Compound & Symmetry & Functional & Distance to the next valence band [eV] \\
\hline
triclinic C18H14O4 & P-1 & r2SCAN+rVV10 & 0.00 \\
monoclinic K2Sr3Si3O10 & C2/c & r2SCAN meta-GGA & 0.02 \\
orthorhombic ScOF (scandium oxyfluoride) & Fddd & r2SCAN meta-GGA & 0.00 \\
monoclinic Na6Ge2Se7 & C2/c & r2SCAN+rVV10 & 0.00 \\
orthorhombic Sr4AsNTe & Cmcm & r2SCAN+rVV10 & 0.00 \\
monoclinic C12H28B10Si2 & C2/m & r2SCAN+rVV10 & 0.00 \\
rhombohedral ZrSb(PO4)3 & R3c & r2SCAN meta-GGA & 0.00 \\
In2TiO5 & Pnma & r2SCAN meta-GGA & 0.00 \\
orthorhombic (NH4)2Se2 & Amm2 & r2SCAN+rVV10 & 0.16 \\
rhombohedral LiSrSeI & R-3m & r2SCAN+rVV10 & 0.00 \\
rhombohedral Nd3DyS6 & R-3 & r2SCAN+rVV10 & 0.00 \\
monoclinic TlInS2 (thallium indium disulfide) & C2/c & r2SCAN+rVV10 & 0.53 \\
Na4TlY3O8 & R-3m & r2SCAN meta-GGA & 0.16 \\
orthorhombic Ag2AlF5 & Cmcm & r2SCAN meta-GGA & 0.00 \\
monoclinic C11H13BrO3 & C2 & r2SCAN+rVV10 & 0.00 \\
rhombohedral Na3Pa3UN8 & R-3m & r2SCAN meta-GGA & 0.00 \\
trigonal TbErGeBr2 & P3m1 & r2SCAN+rVV10 & 0.00 \\
monoclinic C17H16HgO2S2 & P2_1 & r2SCAN+rVV10 & 0.00 \\
monoclinic C9H18ClN & P2_1 & r2SCAN+rVV10 & 0.00 \\
monoclinic AuC3NH5Cl & P2_1/m & r2SCAN+rVV10 & 0.51 \\
monoclinic RbVOF4 & P2_1/c & r2SCAN meta-GGA & 0.00 \\
triclinic C3H8N10O4 & P-1 & r2SCAN+rVV10 & 0.02 \\
LaTaS4 & I41/amd & r2SCAN+rVV10 & 0.24 \\
rhombohedral C6H18B3Cl6N3Si3 & R3c & r2SCAN+rVV10 & 0.00 \\
Sr3H5Br & Cmcm & r2SCAN meta-GGA & 0.61 \\
Tm2CdS4 thiospinel & - & r2SCAN meta-GGA & 0.00 \\
orthorhombic Tl2InI3 & Immm & r2SCAN+rVV10 & 0.79 \\
monoclinic Na3TbBi2S6 & C2/m & r2SCAN meta-GGA & 0.40 \\
La2AgInS5 & Cmc21 & r2SCAN meta-GGA & 0.13 \\
full-Heusler Na2TlSb & - & r2SCAN+rVV10 & 0.21 \\
monoclinic Na2CdZrS4 & P2/m & r2SCAN meta-GGA & 0.54 \\
monoclinic K5HF4 & C2/m & r2SCAN meta-GGA & 2.81 \\